When the reaction [C11H19O2]* + HfCl4 → Cl* + [C11H19O2]HfCl3* at a full inhibitor layer of 2,2,6,6-tetramethyl-3,5-heptanedione (enol) (bound by Hthd + OH* → C11H19O2* + H2O; 1.7 per nm²) on a-HfO₂ slab with 6.7 surface OH per nm² (10 Pa gas pressure, 1.19 nm² cell) is calculated with transition-state theory on ωB97M-V//r2SCAN+rVV10 (remark: not checked against measurements; an unconfirmed saddle; in the adsorbed product the ligand only bridges to the surface; one patch of a glass that a learned potential made; with estimated vibrations), the log10 of the reverse rate constant in s⁻¹ at 250 °C is 4.4.